Simulation summary

| compound | symmetry | system | method | remark | hole effective mass (harmonic mean over directions) [m_0] |
|---|---|---|---|---|---|
| WS2 | P63/mmc | freestanding sheet, 3L | PBEsol | - | 0.690 |
| Pb2HfTiO6 | I4/m | - | PBE | doubtful | 0.733 |
| MoTeSe | - | sheet | GLLB-SC | - | 0.620 |
| BaCaPb2Ti4O12 | Amm2 | - | PBE+U | doubtful | 1.456 |
| alpha-GeSe | - | freestanding sheet, 1L | LDA | - | 0.259 |
| NaLi7B4O10 | P1 | - | PBE | - | 2.925 |
| YScAl2O6 | R3 | - | PBEsol | doubtful | 1.254 |
| ScGaIn2O6 | R3 | - | WC | - | 1.988 |